Computed values

compound & symmetry & method & electron DOS mass m$_{de}$ [m_e] & conduction band effective density of states N$_c$ at 300 K [cm^-3] & spacing of the two lowest CBs [eV] & valence-band hole effective mass [m_e] & hole DOS mass m$_{dh}$ [m_e] & effective density of states in the valence band at 300 K [cm^-3] \\
\hline
PtSBr2 & P-1 & r²SCAN+rVV10 & 1.8 & 6e+19 & 0.16 & 1.5 & 2.8 & 1.2e+20 \\